1. V5C2 [C2/c, #15]: r²SCAN phonon-limited resistivity at 300 K 74.4 μΩ cm
2. Sc2Mg3N [P-3m1, #164]: r²SCAN phonon-limited resistivity at 300 K 25.2 μΩ cm
3. ZrBeSi [P6_3/mmc, #194]: r²SCAN phonon-limited resistivity at 300 K 14.7 μΩ cm
4. Hf3NiGe3 [C2/m, #12]: r²SCAN phonon-limited resistivity at 300 K 76.2 μΩ cm
5. Ti6B2C3O2 [R-3m, #166]: r²SCAN phonon-limited resistivity at 300 K 19.2 μΩ cm
6. MgPd4Au3 [I4/mmm, #139]: r²SCAN phonon-limited resistivity at 300 K 4.1 μΩ cm
7. Hf2CdN [P6_3/mmc, #194]: r²SCAN phonon-limited resistivity at 300 K 23.5 μΩ cm
8. Mg6Pd3Sn [P4/mmm, #123]: r²SCAN phonon-limited resistivity at 300 K 8.8 μΩ cm
9. Ti2NbSi [Cmcm, #63]: r²SCAN phonon-limited resistivity at 300 K 41.1 μΩ cm
10. HfBeGe [P-6m2]: r²SCAN phonon-limited resistivity at 300 K 17.3 μΩ cm
11. rhodium ditelluride [Pa-3, #205]: r²SCAN phonon-limited resistivity at 300 K 46.1 μΩ cm
12. Sc2AsTe [P6_3/mmc, #194]: r²SCAN phonon-limited resistivity at 300 K 26.1 μΩ cm